Computed values

Compound; System; Theory; Remark; Result
Ga substituting for one Si atom at a depth of 4.5 Å in Mo/Si-terminated tetragonal MoSi2(110); -; rev-vdW-DF2; -; "height of Ga relative to the top atomic plane of the clean surface -4.54 Å; off-site relaxation distance of gallium 0.03 Å; nearest-neighbor Ga–Si distance 2.61 Å; nearest-neighbor Ga–Mo distance 2.65 Å; partial charge on Ga from Bader analysis 0.10 e; max. host atom displacement 0.07 Å"
Ga_Si in NiSi(010) (Ni/Si-terminated, site depth 1.6 Å); unit cell with b < a < c; rev-vdW-DF2; -; "height of Ga relative to the top atomic plane of the clean surface -1.62 Å; off-site relaxation distance of gallium 0.08 Å; nearest-neighbor Ga–Ni distance 2.36 Å; nearest-neighbor Ga–Si distance 2.64 Å; partial charge on Ga from Bader analysis 0.42 e; max. host atom displacement 0.16 Å"
Sc-terminated ScSi(010) surface with one Sc atom at 4.8 Å depth replaced by Ga; b > a > c; rev-vdW-DF2; run without spin, though it may be magnetic; "height of Ga relative to the top atomic plane of the clean surface -4.60 Å; off-site relaxation distance of gallium 0.22 Å; nearest-neighbor Ga–Si distance 2.62 Å; partial charge on Ga from Bader analysis 0.09 e; max. host atom displacement 0.10 Å"